DFT results

At the r²SCAN-D4//ωB97X-D3(BJ) level, the gas-phase DEA reaction IrF2Cl + e⁻ → IrF2⁻ + Cl (remark: not checked against measurements) shows a thermodynamic threshold (T = 0 K) of 0.24 eV.
At the r²SCAN-D4//ωB97X-D3(BJ) level, the gas-phase dissociative ionization e⁻ + AcOnBu → CH3CH2CH2CH2O⁺ (rearranged) + CH3CO + 2 e⁻ (parent molecule: butyl acetate) shows a thermodynamic threshold (T = 0 K) of 10.17 eV.
According to PBE0-D3(BJ)//ωB97X-D3(BJ), the reaction ReH4(g) + e⁻ → ReH3(g) + H⁻(g) (remark: not checked against measurements; a ground state's spin is unsure) has a thermodynamic threshold (T = 0 K) of 2.10 eV.
According to CCSD(T)//ωB97X-D3(BJ), the reaction TaO2I(g) + e⁻ → TaO2⁺(g) + I(g) + 2e⁻ (remark: not checked against measurements) has a thermodynamic threshold (T = 0 K) of 11.70 eV.